Simulation summary

With HSE06, we obtain for NbTa2C2 (space group R-3m, no. 166) a formation energy of -0.77 eV per atom.
With optB86b-vdW, we obtain for AuCu4In3 (space group Pmm2, no. 25) (remark: doubtful: it includes the strain energy of another functional's geometry) a formation energy of 0.08 eV per atom.
Calculations on NbAu2 (space group P6/mmm, no. 191) with r2SCAN+rVV10 yield a formation energy of -0.17 eV per atom.
With r2SCAN, we obtain for SnCd3SSe3 (space group R3m) a formation energy of -0.60 eV per atom.
Calculations on ScRhAu2 (space group I4/mmm, no. 139) with r2SCAN-L yield a formation energy of -0.61 eV per atom.
With RPA@r2SCAN, we obtain for Ti4N (space group Cmmm) a formation energy of -0.77 eV per atom.
With SCAN, we obtain for Al3NPAs (space group Imm2, no. 44) (remark: doubtful: it includes the strain energy of another functional's geometry) a formation energy of -0.70 eV per atom.
Calculations on Pt7Cu (space group Fm-3m, no. 225) with LAK (remark: doubtful: it includes the strain energy of another functional's geometry) yield a formation energy of -0.07 eV per atom.